Calculated properties

- SrTcO3 [C2/m], (100) surface, 12.2 Å film: HISS electron affinity 2.41 eV
- Zr5Ga3, (101)-oriented film, around 7 Å in thickness: N12 work function 3.43 eV
- Sc2Se3 [R-3], Sn substituting for Sc (site 3 of 3), 1 in 16: DFT-HSE06 calculated widest gap near the Fermi level 0.704 eV, calculated gap between filled and empty levels 0.369 eV, net spin moment of the cell 1 μB, largest spin moment on one atom 0.204 μB; vs lab value: undoped Sc2Se3 (Fddd): band gap = 2.13 eV
- CaLaPt4 [No. 216], point defect Ni_Pt, 1 of 16 replaced: DFT-r2SCAN substitution energy 1.03 eV
- Sc9Ga3O2 [No. 164], neutral point defect V_Sc (14-fold site), 28-atom supercell: DFT-HSE06 density of states within about 0.4 eV of the Fermi level 0.668 states/eV per atom
- Mn2Al3Si2(0 1 0) slab [No. 8], slab thickness = 7.5 Å: DFT-r2SCAN (remark: doubtful) calculated band gap 0.00 eV
- Cr4Fe(0 1 0) slab [No. 12], slab thickness = 8.0 Å: DFT-r2SCAN (remark: doubtful) density of states within about 0.2 eV of the Fermi level 0.895 states/eV per atom, spin polarisation near the Fermi level 4.69 %, largest spin moment on one atom 2.911 μB
- Ba2Pd6GaAl [No. 148]: PET-OMat-S (machine-learned potential) formation energy -0.61 eV per atom